Calculations on Ti-terminated L10 TiAl(001) with a flat, clean surface (primitive in-plane cell) with DFT (r2SCAN) yield a top interlayer relaxation Δd12 (negative = contraction) of -4.8 %. Calculations on flat, clean (010) facet of MnP-structured NiSi (114 Å² surface supercell) with DFT (r2SCAN) yield a top interlayer relaxation Δd12 (negative = contraction) of -6.1 %. With DFT (r2SCAN), we obtain for Si-terminated C54 TiSi2(010) with a flat, clean surface (cut with its top layer 0.72 Å above the next (Ti) layer, 163 Å² surface cell, with a the shortest axis and c the longest) (remark: the bare face reconstructs in this cell) a top interlayer relaxation Δd12 (negative = contraction) of -13.3 %. Calculations on pristine, atomically flat bcc W(110) (primitive in-plane cell) with DFT (r2SCAN) yield a top interlayer relaxation Δd12 (negative = contraction) of -3.7 %. Calculations on Al-terminated L12 Al3Sc(100) with a flat, clean surface (134 Å² surface supercell) with DFT (r2SCAN) yield a top interlayer relaxation Δd12 (negative = contraction) of 1.4 %.